Calculated properties

formula; space group; functional; formation energy [eV/atom]
Ag3InHfO5; Cc; r2SCAN; -1.65
Ba9TiTa8O27; P4/mmm; r2SCAN; -3.19